Compound  Space group  System  Method  Result
Mg2Sn2AsP3  C2  Fe on Sn's site  r2SCAN+rVV10, against HSE06's band edges  donor level below the CBM 1.55 eV; acceptor transition level relative to the valence band maximum 0.37 eV; deepest defect transition level, from the nearer of the VBM and CBM 0.37 eV
α-quartz silicon(IV) oxide  -  substitutional fluorine impurity at the oxygen site  r2SCAN, against HSE06's band edges  donor level below the CBM 2.56 eV; depth of the deepest F level 2.56 eV; acceptor transition level relative to the valence band maximum 5.22 eV
CdZn3S4  P-43m  interstitial H  r2SCAN, against HSE06's band edges  donor level below the CBM 0.78 eV; deepest defect transition level, from the nearer of the VBM and CBM 0.78 eV; acceptor transition level relative to the valence band maximum 2.16 eV; E_f(H_i⁺, EF = E_VBM) 0.23 eV
ScBi3S6  R-3  substitutional vanadium impurity at the scandium site  r2SCAN, against HSE06's band edges  donor level below the CBM 1.63 eV; acceptor transition level relative to the valence band maximum 1.63 eV; deepest defect transition level, from the nearer of the VBM and CBM 0.81 eV